DFT results

Q: What does PET-OMat-S (machine-learned potential) give for AsAl2BN4 [Pm] (+0.75% biaxial strain in the (001) plane)?
A: The E(ε) − E(0) is 1.315 meV per atom and the average in-plane stress (tensile positive) is 2.838 GPa.

Q: What does MACE-MPA-0 (machine-learned potential) give for Cs6OI4 [R-3c]?
A: The second-order elastic constant C44 is 4.34 GPa, the Poisson's ratio (Voigt–Reuss–Hill average) is 0.272, the longitudinal wave velocity of the polycrystalline aggregate is 2.049 km s⁻¹, the transverse acoustic velocity v_T in polycrystalline form is 1.147 km s⁻¹ and the elastic-constant Debye temperature T_D is 102.2 K.

Task: estimate the r2SCAN meta-GGA result for ordered Hg0.25Zn0.75Te [P3m1].
Answer: average volume per atom 30.2 Å^3/atom

Task: estimate the EAM (force field) result for TiFe2Pd [P4mm] (remark: doubtful: it relaxed to a cell whose proportions differ from the given one's by over 8%; without LO-TO splitting).
Answer: highest Γ-point phonon frequency 266 cm-1

Q: What does DFT (PBEsol) give for MgGeN2 [P21/c] (+2% biaxial strain in the (010) plane)?
A: The electron band mass is 0.24 m_e.

Q: What does PET-OMAD-S (machine-learned potential) give for InGaAlAs3 [Imm2]?
A: The lowest ω_opt(Γ) (< 0 if imaginary) is 53.14 cm-1.

Q: What does rev-vdW-DF2 give for GeBi2S2Te2 [R3m]?
A: The crystal density is 6.979 g/cm³, the average distance from each atom to its closest neighbor is 2.856 Å, the length of lattice vector a is 4.128 Å, the length of lattice vector c is 39.17 Å and the mean Bi-site bond distance (CN = 6) is 3.187 Å.

Task: estimate the PET-OMat-S+D3(BJ) (machine-learned potential) result for Sc2Se3 [R-3m].
Answer: Voigt–Reuss–Hill shear modulus 23.69 GPa, E_VRH 58.96 GPa, second-order elastic constant C11 97.71 GPa, second-order elastic constant C12 25.08 GPa, second-order elastic constant C13 16.09 GPa and second-order elastic constant C33 53.41 GPa

Task: estimate the PBE+U result for Pb2CoTeO6 [P21/c].
Answer: heat of formation -1.48 eV/atom

Task: estimate the DFT (PBE) result for CaZn2N2 [P-3m1].
Answer: lowest ω_opt(Γ) (< 0 if imaginary) 146.9 cm-1

Q: What does DFT (PBEsol) give for Pb2TiSnO6 [I4mm] (+2% uniaxial strain along [100])?
A: The length of lattice vector c is 8.023 Å, the crystal density is 8.619 g/cm³, the average distance from each atom to its closest neighbor is 2.082 Å, the shortest Ti–neighbor distance in the first coordination shell is 1.874 Å, the longest Ti–neighbour distance in the first coordination sphere is 2.019 Å and the average lateral strain is -0.572 %.

Q: What does SCAN give for Pb2HgSn2Te5 [P4mm] (+2% biaxial strain in the (001) plane) (remark: doubtful: the k-mesh, or the interpolation on it, may be too coarse)?
A: The average DOS within approximately ±0.2 eV of the Fermi level is 0.361 states/eV per atom.

Task: estimate the DFT (PBEsol) result for a sheet of CdI2.
Answer: length of lattice vector a 4.217 Å, average distance from each atom to its closest neighbor 2.972 Å and separation of the outermost nuclei along the surface normal 3.408 Å

Task: estimate the DFT (PBE) result for LaRu3Si2 [P6/mmm] (+1.5% uniaxial strain along [0001]).
Answer: calculated energy band gap 0.00 eV
As measured, unstrained LaRu3Si2 (phase not stated) has a band gap of 0 eV (a metal, no gap).

Task: estimate the GW (G0W0@PBEsol) result for wurtzite GaN [P63mc].
Answer: calculated E_g^dir 2.849 eV
Experimentally, it has a band gap of 3.39 eV (2H, direct).

Task: estimate the PBEsol+SOC result for TiSiC2 [P3m1] (on the lattice of ZrSiC2).
Answer: calculated E_g^dir 1.282 eV

Q: What does HSE06 hybrid DFT give for LiCo2O3 [C2/c]?
A: The magnetization M is 0.50 μB per atom.

Q: What does PET-OMat-S (machine-learned potential) give for CeLaSb2Te2 [P4mm]?
A: The second-order elastic constant C44 is 27.57 GPa.

Task: estimate the DFT (PBE) result for In2GaNAs2 [Imm2].
Answer: crystal density 5.720 g/cm³, average distance from each atom to its closest neighbor 2.289 Å, length of lattice vector a 3.921 Å, unit-cell parameter b 12.23 Å, length of lattice vector c 5.609 Å and mean N-site bond distance (CN = 4) 2.191 Å

Task: estimate the PET-OMAD-S (machine-learned potential) result for PbSiGe2 [P-4m2] (P222 order).
Answer: average volume per atom 25.9 Å^3/atom

Q: What does r2SCAN meta-GGA give for Cu2ZnO4 [I41/a] (+1% biaxial strain in the (110) plane)?
A: The calculated energy band gap is 0.25 eV.

Q: What does DFT (PBE) give for antifluorite Li2O?
A: The lowest ω_opt(Γ) (< 0 if imaginary) is 427.3 cm-1.

Q: What does DFT (PBEsol) give for SrCu2O3 [Cmmm] (remark: without LO-TO splitting)?
A: The highest Γ-point phonon frequency is 609 cm-1.

Task: estimate the DFT (PBE) result for ordered Ta0.5Nb0.5C [P-6].
Answer: average DOS within approximately ±0.4 eV of the Fermi level 0.584 states/eV per atom